Crystal & Space group & Case & Functional & Remark & Result \\
\hline
bulk Si (Fd-3m) containing As_Si defects at a site fraction of 1.56% (7.7×10²⁰ cm⁻³) & - & periodic dopants in the neutral charge state, lattice vectors of the r2SCAN-relaxed undoped host, spin-orbit effects omitted & LAK on r2SCAN geometries & the same calculation in HSE06 missed its lab check & Fermi level above the valence band edge 1.339 eV; optical effective mass of the electrons 0.387 m_e; unscreened plasma energy 1.66 eV \\
Ti in bcc Mo at the Σ = 3 symmetric tilt boundary, GB plane (112), rotation axis [1-10] & - & areal solute density 1/0.73 nm⁻² & r2SCAN meta-GGA & not checked against measurements & free-surface segregation energy from a substitutional site in bulk Mo (negative if bound) (solute at its most stable site on either fracture surface) 0.00 eV \\
CH3* + NH* formation from CH3NH* on the (10-11) plane of ε-TaN with a terminating N layer & - & - & rev-vdW-DF2 & not checked against measurements & reaction energy (each species adsorbed separately) -0.91 eV \\
(2×1)-reconstructed Si0.5Ge0.5(100) with each dimer atom capped by one H & - & butanethiol adsorbed, 1.22 nm² surface unit cell, gas-phase pressure of 10 Pa & transition-state theory on ωB97M-V//r2SCAN+rVV10 & not checked against measurements; one random arrangement of the alloy & log10 of the equilibrium fractional coverage by the intact molecule, ignoring reactions (250 °C) -8.6 \\
gas-phase reaction P(NHtBu)3 → P(NH2)(NHtBu)2 + Me2C=CH2 & - & - & ωB97M(2)//PBE0-D3(BJ) & not checked against measurements & reaction enthalpy at 298 K 68.1 kJ/mol \\
amorphous 1:3:2 indium-gallium-zinc oxide & - & Ga atom (with a share of the trapped electrons; neighbours O at 1.94, 1.97 and 1.98 Å; nearest metal Zn at 2.46 Å; 1.47 Å from the defect) at an O vacancy (charge 0; the missing O was bonded to 1 In, 1 Ga and 2 Zn; nearest metals Ga at 1.5 Å, Zn at 1.5 Å, Zn at 2.3 Å, In at 2.7 Å and Ga at 3.4 Å) & r2SCAN meta-GGA & a learned potential made the glass & gain of s electrons in the atom's sphere (relative to the same atom without the defect) 0.14 \\
clean Cu(100) & - & ordered monolayer of the thiol C11H24S (R-SH → RS* + ½ H2, R = undecyl), molecular coverage 3.94 nm⁻², 1 per periodic cell & BEEF-vdW on rev-vdW-DF2 geometries & not checked against measurements & work function of the uncoated surface 4.73 eV \\
antimony atom replacing gallium in a free-standing GaTe monolayer & - & - & r2SCAN+rVV10+SOC & such values missed their lab check & transition level above valence band (+2/+1) -0.35 eV; transition level below conduction band (+2/+1) 2.06 eV; transition level relative to the vacuum level (+2/+1) -5.76 eV; transition level above valence band (+1/0) 0.29 eV; transition level below conduction band (+1/0) 1.42 eV; transition level relative to the vacuum level (+1/0) -5.12 eV \\
freestanding HfO2 membrane with (010) faces and 6 cation layers, derived from the monoclinic P21/c polymorph & - & 1x2 slab supercell without adsorbates & HSE06 on r2SCAN+rVV10 geometries & not checked against measurements; the k-mesh can miss a band edge & ionisation energy (mean of both faces) 9.12 eV; electron affinity (mean of both faces) 3.59 eV; theoretical band gap (counting any surface states) 5.5 eV \\
gaseous MoCl3Br2 & - & name: dibromotrichloromolybdenum & CCSD(T)//ωB97X-D3(BJ) & not checked against measurements; a large triples correction & vertical ionization energy 8.97 eV \\
dipolar dissociation (DD) channel e⁻ + SF2Cl → Cl⁻ + [SF2]⁺ + e⁻ (gas phase) & - & - & r2SCAN-D4//ωB97X-D3(BJ) & not checked against measurements & thermochemical threshold energy at 0 K 7.79 eV \\
amorphous InGaZnO4 & - & O vacancy holding one H (charge 0; as H on metal; the missing O was bonded to 1 In, 1 Ga and 1 Zn; nearest metals Ga at 1.8 Å, Zn at 2.1 Å, In at 2.5 Å, Zn at 2.7 Å and Zn at 3.2 Å) & HSE06 on r2SCAN geometries & not checked against measurements; a learned potential made the glass; it may ionize in a larger cell; this form is never the stable one in HSE06 & standard deviation of the whole ESR pattern from In, Ga and H hyperfine splittings 646.7 mT; standard deviation of the whole ESR pattern from In, Ga and H hyperfine splittings (without the nucleus that adds most) 22.5 mT; participation ratio of the spin (as a share of a cell of about 170 atoms) 0.031 \\
EI fragmentation C2F3 + e⁻ → [CF]⁺ + CF2 + 2e⁻ (gas phase) & - & parent molecule: trifluorovinyl radical & B2GP-PLYP-D3(BJ)//ωB97X-D3(BJ) & not checked against measurements & thermochemical threshold energy at 0 K 12.04 eV \\
YCoGe2 & Cmcm & r2SCAN structure, axes c < a < b & r2SCAN+SOC & - & ballistic conductance per area (across the (111) plane) 0.645 ×10¹⁵ S/m² \\
the gas-phase dissociation SiFBr3 → SiBr3 + F & - & - & ωB97M-V//ωB97X-D3(BJ) & not checked against measurements & bond dissociation energy at 0 K 6.43 eV \\
monoclinic Ga2O3 & - & Ni substituting for Ga, octahedral Ga site, charge -1, 2 unpaired electrons & DFT (PBEsol) & - & distance from Ni to O (the nearest O) 1.99 Å; stretching force constant between Ni and O (the nearest O) 4.8 eV/Å²; distance from Ni to O (the 2nd to 3rd nearest O) 2.03 Å; stretching force constant between Ni and O (the 2nd to 3rd nearest O) 3.9 eV/Å²; distance from Ni to O (the 4th nearest O) 2.04 Å; stretching force constant between Ni and O (the 4th nearest O) 3.3 eV/Å² \\
asymmetric 61.9° grain boundary (1 -5 5)/(-7 -1 1) (Σ17) in L12 Al3Sc & - & - & r2SCAN meta-GGA & not checked against measurements; may depend on the cell's size & grain boundary energy 0.82 J/m² \\
gaseous AlMe(SiMe3) & - & name: methyl(trimethylsilyl)aluminium & ωB97M-V without VV10//ωB97X-D3(BJ) & not checked against measurements & mean static electronic polarizability 19.1 Å³ \\
amorphous HfO2 and amorphous SiO2 between TiN(001) electrodes with 1.7 more O per nm² & - & O atom (bonded to 2 Si at 1.60 to 1.63 Å with an angle of 156°; 2.5 Å from the defect's centre; 4.5 Å into the amorphous SiO2 from the electrode's outer plane) at F on O's site (2.1 Å into the amorphous SiO2 from the electrode's outer plane) in a stack & LAK ΔSCF on r2SCAN geometries & atoms' shifts narrowly missed their lab check; one small model of the interface & core-level O 1s binding-energy shift (relative to the same atom without the defect) 0.72 eV \\
gas-phase silylation Ni(CH2CHCH2)Cp + SiH2Cl2 → Ni(SiHCl2)Cp + CH3CHCH2 & - & - & CCSD(T)//ωB97X-D3(BJ) & not checked against measurements; a large T1 diagnostic; a ground state's spin is unsure & reaction enthalpy at 298 K 61.4 kJ/mol \\
(101)-oriented α-cristobalite SiO2 with a single-silanol surface concentration of 4.9 × 10¹⁴ cm⁻² & - & C atom (in C16H41N4Nb; bonded to 2 H, N and C; C-N 1.46 Å, C-C 1.53 Å; one of 5 alike) of reacted Nb(NtBu)(NEt2)3 (turned into C16H41N4Nb (with H2 from the slab, on O)), at a coverage of 0.61/nm² & PBEsol ΔSCF on r2SCAN+rVV10 geometries & not checked against measurements; other products may be lower & core-level C 1s binding-energy shift (relative to C bonded to 2 H, N and C in gaseous Nb(NtBu)(NEt2)3) 0.71 eV \\
amorphous 4:1:1 indium-gallium-zinc oxide & - & O atom (bonded to 1 In, 1 Ga and 1 Zn; 1.96 Å from the defect) at interstitial H (charge +1; as a hydroxyl; nearest metals In at 2.4 Å, In at 2.6 Å, In at 2.7 Å, Zn at 2.7 Å and In at 3.1 Å) & HSE06 on r2SCAN geometries & such values missed their lab check; a learned potential made the glass & quadrupole coupling C_Q of ¹⁷O 4.80 MHz \\
gas-phase ion-pair formation e⁻ + Pt(acac)2 → Pt(acac)⁺ + acac⁻ + e⁻ & - & acac: acetylacetonato & ωB97M-V//ωB97X-D3(BJ) & not checked against measurements & thermochemical threshold energy at 0 K 9.09 eV \\
reaction Ni(iPr-dad)2* → Ni(CH3CH(CH3)NCHCHNC(CH3)CH3)(iPr-dad)* + H* on Ni/Si-terminated NiSi(111) precovered with 13.0 Si per nm² & - & 1.54 nm² cell, iPr-dad: 1,4-diisopropyl-1,4-diazabutadiene & r2SCAN+rVV10//rev-vdW-DF2 & the same calculation in rev-vdW-DF2 missed its lab check on clean surfaces' barriers; the surface itself rearranges; the search may have missed a lower arrangement of the layer & reverse activation barrier from the separately adsorbed products 2.21 eV \\
gas-phase dissociation Sn(iPr)(NMe2)⁺ → Sn(iPr)⁺ + NMe2 & - & - & ωB97M-V//ωB97X-D3(BJ) & not checked against measurements & dissociation energy at 0 K 1.99 eV \\
the product complex of the gas-phase ligand exchange Nb((CH3)3CN)(N(CH3)2)3 + Al(CH3)3 → Nb((CH3)3CN)(N(CH3)2)2(CH3) + Al(N(CH3)2)(CH3)2 & - & singlet & ωB97X-D3(BJ) & - & entropy at 298 K and 1 bar relative to the separated reactants -230.3 J/(mol K); N-Al distance (additional bond between the two reactants) 1.93 Å; N-Al Mayer bond order (additional bond between the two reactants) 0.58; total Hirshfeld charge on the first reactant's atoms 0.29 e \\
clean Ru(0001) & - & reaction AlCl3 → AlCl2* + Cl* at a full inhibitor layer of (dimethylamino)trimethylsilane (bound by SiMe3(NMe2) → SiC5H14N* + ½ H2; 1.9 per nm²), supercell area of 1.57 nm² & r2SCAN+rVV10 & not checked against measurements; the inhibitors move aside, over an unknown barrier; the top may be a constrained point on the way into the layer & transition-state energy (relative to the separated reactants) 0.11 eV; shift of the transition-state energy by the inhibitor (inhibited less uninhibited surface, each at its best site) 2.73 eV \\
CCHCHC(C)CHC adsorbed on Rh(111) & - & - & rev-vdW-DF2 & - & net Bader charge on the adsorbate -0.86 e; work function change on adsorption (one adsorbate per 1.01 nm²) -0.79 eV; highest harmonic wavenumber of the adsorbate 3075 cm-1 \\
WO(OH)⁺ + OH + 2e⁻ channel in electron ionization of gas-phase WO(OH)2 & - & - & r2SCAN-D4//ωB97X-D3(BJ) & not checked against measurements & thermochemical threshold energy at 0 K 13.20 eV \\
Cu(hfac)2 adsorbed on Al-terminated θ-CuAl2(001) precovered with 0.5 hfac per nm² & - & 1.83 nm² cell, hfac: hexafluoroacetylacetonate & optB88-vdW//rev-vdW-DF2 & the same calculation in rev-vdW-DF2 missed its lab check on clean surfaces; an adsorbed state may be short-lived; it may split as it lands & adsorption energy (negative if bound) -6.28 eV; change in adsorption energy from the clean surface (positive if weaker) 0.31 eV \\
the gas-phase dissociation Ta(NtBu)Br⁺ → TaBr⁺ + NtBu & - & - & ωB97M-V//ωB97X-D3(BJ) & not checked against measurements & dissociation energy at 0 K 6.40 eV \\
AlN & P63mc & ordered alloy with Si on 1 of 8 N sites, wurtzite structure, neutral Al8N7Si cell of symmetry P3m1, in tension along [0001], other stresses relaxed & r2SCAN meta-GGA & run without spin, though a magnetic state lies lower at the highest stress & distance between the Al-N neighbours that the load stretches most (at 10% tensile strain) 2.256 Å; distance between the Al-N neighbours that the load stretches most (at 10.4% tensile strain) 2.320 Å; distance between the Al-N neighbours that the load stretches most (at 10.7% tensile strain) 2.388 Å; distance between the Al-N neighbours that the load stretches most (at 11% tensile strain) 2.473 Å \\